Simulation summary

According to r2SCAN+rVV10, monoclinic Sr2Pd2Sb (C2/c, no. 15) has a density of 6.86 g/cm³, an energy above competing phases of 57 meV/atom, a cohesive energy of 3.98 eV/atom and a states at Fermi level of 0.40 per eV per atom. According to r²SCAN, Ta4W14Si36C (Pm) (no spin) has a density of 9.62 g/cm³, a cohesive energy of 6.04 eV/atom and a states at Fermi level of 0.221 per eV per atom. According to r2SCAN+rVV10, MgCd3S4 (Pmn21) has a density of 4.17 g/cm³, an energy above competing phases of 13 meV/atom and a cohesive energy of 3.27 eV/atom. According to r²SCAN, tetragonal Ag2MgSiTe4 (I-42m, no. 121) has a density of 5.17 g/cm³, an energy above competing phases of 17 meV/atom and a cohesive energy of 2.98 eV/atom. At the r²SCAN level, hexagonal Mg15Zn (P-6m2, no. 187) shows a density of 2.04 g/cm³, an energy above competing phases of 19 meV/atom, a cohesive energy of 1.69 eV/atom and a states at Fermi level of 0.34 per eV per atom. According to r²SCAN, hexagonal Nb4Cu3 (P6/mmm, no. 191) has a density of 8.78 g/cm³, an energy above competing phases of 29 meV/atom, a cohesive energy of 5.31 eV/atom and a states at Fermi level of 0.83 per eV per atom. According to r2SCAN+rVV10, Nb5S8 (C2/m) has a density of 5.05 g/cm³, an energy above competing phases of 40 meV/atom, a cohesive energy of 5.80 eV/atom and a states at Fermi level of 0.26 per eV per atom. At the r2SCAN+rVV10 level, triclinic (NO2)8Pd(AsF6)7F6 (P-1, no. 2) shows a density of 3.30 g/cm³, an energy above competing phases of 1 meV/atom and a cohesive energy of 3.51 eV/atom. According to r2SCAN+rVV10, tetragonal Rb2HgSnTe4 (I-42m, no. 121) has a density of 5.80 g/cm³, an energy above competing phases of -28 meV/atom and a cohesive energy of 2.69 eV/atom. According to r²SCAN, monoclinic Pd6Au2Al (C2/m, no. 12) has a density of 12.77 g/cm³, an energy above competing phases of 5 meV/atom, a cohesive energy of 4.24 eV/atom and a states at Fermi level of 0.52 per eV per atom. At the r²SCAN level, orthorhombic Au3Al2 (Pnma, no. 62) shows a density of 12.29 g/cm³, an energy above competing phases of 32 meV/atom, a cohesive energy of 3.80 eV/atom and a states at Fermi level of 0.21 per eV per atom. At the PBEsol level, tetragonal PbZr2O2 (I4/mmm, no. 139) shows a density of 8.78 g/cm³, an energy above competing phases of 93 meV/atom and a states at Fermi level of 0.53 per eV per atom. According to r²SCAN, cubic ScF2 (Fm-3m, no. 225) (non-spin-polarized) has a density of 3.88 g/cm³, a cohesive energy of 5.40 eV/atom and a states at Fermi level of 1.206 per eV per atom. At the B3LYP level, tetragonal Ca3MnZr4(AsO4)8 (I-42m, no. 121) shows a density of 4.57 g/cm³ and an energy above competing phases of 41 meV/atom. At the r²SCAN level, rhombohedral BaIrF6 (R-3, no. 148) shows a density of 6.43 g/cm³, an energy above competing phases of -118 meV/atom and a cohesive energy of 4.53 eV/atom. According to r2SCAN+rVV10, trigonal SrInSnH (P3m1, no. 156) has a density of 5.50 g/cm³, an energy above competing phases of -2 meV/atom and a cohesive energy of 3.10 eV/atom.